r2SCAN+rVV10 predicts that C34H30N2NiO12 (P-1) has a depth of the other spin channel's band edge below the valence band maximum of 0.25 eV and an energy of the other spin channel's band edge above the conduction band minimum of 0.02 eV. r2SCAN+U predicts that Na4Ce2Br9 (P-3c1) has a depth of the other spin channel's band edge below the valence band maximum of 3.79 eV and an energy of the other spin channel's band edge above the conduction band minimum of 0.79 eV. r2SCAN+U gives BaMn2Fe4O11 (Cc) a depth of the other spin channel's band edge below the valence band maximum of 0.31 eV and an energy of the other spin channel's band edge above the conduction band minimum of 0.41 eV. r2SCAN+U predicts that CeAsO3 (P21/m) has a depth of the other spin channel's band edge below the valence band maximum of 1.15 eV and an energy of the other spin channel's band edge above the conduction band minimum of 0.23 eV.